Calculated properties

1T-HfS2 (P-3m1), +1.5% biaxial strain in the (0001) plane by GW (G0W0 from r²SCAN) → calculated minimum vertical band gap 3.122 eV
BaMg2Cu2 (I4/mmm), constrained to the CaMg2Cu2 lattice by MACE-MPA-0 (machine-learned potential) (remark: without LO-TO splitting) → highest optical phonon frequency at Γ 275 cm⁻¹
WRuIrCo (Pmmm) by r2SCAN → E_form -0.09 eV/atom
Bi2S2BrI (Pmm2) by LDA (remark: doubtful: it relaxed to a cell whose proportions differ from the given one's by over 8%) → volume 31.0 A^3/atom
Cs2RbBr3F6 (C2/m) by HSE06 → volume 30.8 A^3/atom
Sr2CoO2Cl2 (I4/mmm) by PBEsol → total magnetic moment per atom 0.32 μB per atom
ordered Mg0.5Zn0.5Te (P-4m2), +2.4% [001] uniaxial strain by PBEsol → lowest optical phonon frequency at Γ (imaginary shown as negative) 51.49 cm⁻¹, directionally averaged lattice thermal conductivity κ_L at 300 K 10.48 W/m-K, κ_L (⊥ c, 300 K) 11.12 W/m-K, phonon thermal conductivity along the c-axis at 300 K 9.200 W/m-K, isotropic average of the lattice thermal conductivity tensor at 300 K in the absence of isotopic disorder 10.85 W/m-K
HgSnS (Pmn21) by PBEsol (remark: doubtful: the gap is so narrow that the bands may be inverted) → electron effective mass 0.25 m_e
SnGe5S2Te4 (Cm) by TASK → calculated minimum vertical band gap 0.861 eV
CdLa3Y2 (P4/mmm) by vdW-DF-cx → electronic density of states near the Fermi level (within about 0.2 eV) 1.401 states/eV per atom
In2SnSTe2 (P3m1) by SOGGA11 → E_form -0.37 eV/atom
ordered Sr0.5Ca0.5Cd2O3 (C2) by PBEsol (remark: doubtful) → hole effective mass (harmonic mean over directions) 0.970 m_e